DFT results

With DFT-r2SCAN, we obtain for the wurtzite indium(III) arsenide (10-10) surface (11.2 Å thin film) a CBM depth below vacuum of 4.21 eV. In the lab, InAs (zincblende, F-43m) shows an electron affinity of 4.9 eV (298 K).